{"formula": "ordered WS1.5Te0.5", "sg": "P2/m", "xc": "HSE06+D3(BJ)", "calculated maximum gap around the Fermi energy [eV]": 1.141, "calculated occupied-unoccupied gap [eV]": 1.141}
{"formula": "AgCu2Al", "sg": "P4mm", "case": "neutral Ag-on-Cu antisite (8-fold site), 32-atom cell", "xc": "r2SCAN+SOC", "density of electronic states g(E) within roughly 0.4 eV on either side of the Fermi level [states/eV per atom]": 0.252}
{"formula": "MoTiW2Te8", "sg": "Pmm2", "case": "In on the Ti site (InTi), on 1 of 4 sublattice sites", "xc": "optB88-vdW", "density of electronic states g(E) within roughly 0.4 eV on either side of the Fermi level [states/eV per atom]": 0.403}
{"formula": "hexagonal GeSb4Te7", "case": "Si on the Sb site (SiSb) (site 1 of 2), on 1 of 16 sublattice sites", "xc": "HSE06", "calculated maximum gap around the Fermi energy [eV]": 0.390, "calculated occupied-unoccupied gap [eV]": 0.000, "measured": "GeSb4Te7 (amorphous): optical gap = 0.5 eV (film, optical transmission)"}
{"formula": "Ni8V", "sg": "I4/mmm", "case": "(101) facet, 9.4 Å thick film", "xc": "r²SCAN", "remark": "doubtful", "net magnetization [μ_B/atom]": 0.33}
{"formula": "Al3Tl6Ag2MgCa3", "sg": "F222", "xc": "r²SCAN", "average bond length from Ag to its 8 closest atoms [angstrom]": 2.971}
{"formula": "TiHfSi", "sg": "P-62m", "xc": "PET-OMat-S (machine-learned potential)", "compression modulus [GPa]": 138}
{"formula": "AuAgTa16", "sg": "C2/m", "xc": "HISS", "calculated bandgap energy [eV]": 0.00}
{"formula": "Cu5Ni2Co3", "sg": "P3m1", "xc": "PBEsol", "formation energy [eV atom⁻¹]": 0.04}
{"formula": "CrLi2NaO4", "sg": "I-42m", "xc": "r2SCAN+rVV10", "maximum spin magnetic moment on a single atom [Bohr magnetons]": 0.839}
{"formula": "TiLaNaO4", "sg": "P4/nmm", "case": "(100) facet, 3.7 Å thick film", "xc": "PBEsol", "calculated smallest valence-to-conduction band gap at the same k-point [eV]": 3.664}
{"formula": "Ga6Cu6Zr", "sg": "Immm", "case": "Mn on the Cu site (MnCu) (site 1 of 2), x_Mn = 16.7%", "xc": "PBEsol", "density of electronic states g(E) within roughly 0.4 eV on either side of the Fermi level [states/eV per atom]": 0.436, "spin polarisation in the vicinity of the Fermi level [%]": -19.19, "net μ_spin per cell [Bohr magnetons]": 2.427, "maximum spin magnetic moment on a single atom [Bohr magnetons]": 2.406}
{"formula": "Y2ScIn3Se6", "sg": "C2/m", "case": "(010) surface, 6.0 Å film", "xc": "MS1", "valence band maximum below the vacuum level [eV]": 3.78}
{"formula": "CoCu2Sr2O2Se2", "sg": "I4/mmm", "case": "Mg on the Cu site (MgCu), on 1 of 8 sublattice sites", "xc": "PBEsol", "density of electronic states g(E) within roughly 0.4 eV on either side of the Fermi level [states/eV per atom]": 0.343, "spin polarisation in the vicinity of the Fermi level [%]": -74.48, "net μ_spin per cell [Bohr magnetons]": 7.828, "maximum spin magnetic moment on a single atom [Bohr magnetons]": 1.744}
{"formula": "ordered Zr0.25Ti0.75Se2", "sg": "R-3m", "case": "free-standing 2D crystal, thickness 1 layer", "xc": "r2SCAN+D3(BJ)", "avg. NN distance rNN [angstrom]": 2.572, "separation of the outermost nuclei along the surface normal [angstrom]": 3.096, "lattice parameter along the a axis [angstrom]": 7.213}
{"formula": "Al3Sb2As", "sg": "Cmcm", "xc": "PBEsol", "compression modulus [GPa]": 71}